Simulation summary

LDA gives a free-standing 2D crystal of hexagonal BAs in P-6m2, no. 187 (2-layer-thick film) (remark: doubtful) an electron affinity of 4.45 eV.
r2SCAN+rVV10 gives a free-standing 2D crystal of epsilon-MoO3 (1 ML) a mean distance to the nearest neighbour of 1.754 Å, a height between the outermost atoms of 6.264 Å, a lattice constant a of 3.662 Å and a lattice constant b of 3.877 Å.
optB88-vdW gives the rhombohedral SrHfSbBi (11-20) surface in R3m, no. 160 (4.3 Å thick) an ionization potential of 4.33 eV.
LDA gives monoclinic Co3SrBa2O6 in C2, no. 5 a volume of 14.7 Å³ per atom.
HSE06@PBE predicts that the orthorhombic Al3P2As (100) surface in Imm2, no. 44 (3.9 Å thick) has a calculated band gap of 3.00 eV.
PBEsol predicts that the gamma''-FeN (110) surface (8.9 Å thick) (remark: doubtful) has a mean distance to the nearest neighbour of 1.773 Å, a distance between the film's outermost nuclei of 7.510 Å and a shortest distance between two atoms of 1.731 Å.
PET-OMAD-S (machine-learned potential) gives the monoclinic Al3Cu (010) surface in C2/m, no. 12 (8.4 Å thick) a surface energy of 1.13 J/m².
PBE+D3(BJ) gives 2H-SnS2 in P-3m1, no. 164 a calculated band gap of 1.21 eV. In experiments on SnS2 (P-3m1), the band gap is 2.3 eV (hexagonal).
PBEsol predicts that the alpha-quartz SiO2 (0001) surface (5.5 Å thick) has an ionization potential of 8.28 eV. In the lab, SiO2 (amorphous) shows an ionisation energy of 9.4 eV.
PBEsol predicts that the rhombohedral CrCdTe2 (010) surface in R3m, no. 160 (6.7 Å thick) has a calculated band gap of 0.00 eV.
SevenNet-0 (machine-learned potential) gives orthorhombic As3N5 in Imm2, no. 44 a bulk modulus of 69 GPa.
HSE06@PBE gives monoclinic Zn6SSe5 in Cm, no. 8 a calculated smallest direct gap of 2.232 eV.
PBE predicts that the NiAs-type ScTe (10-10) surface in P63/mmc, no. 194 (3.5 Å thick) has a density of states within about 0.2 eV of the Fermi level of 1.017 states/eV per atom.
r2SCAN predicts that a free-standing 2D crystal of hexagonal BN in P-6m2, no. 187 (3-layer-thick film) has an ionization potential of 6.00 eV.
PBE+D3(BJ) predicts that the (100) surface of Ba3Al2Si2 in Immm (10.6 Å film) has a calculated band gap of 0.00 eV.
LDA gives a neutral Bi-on-Sb antisite in a sheet of BiSbTe3 (20-atom cell) an ionization potential of 5.48 eV.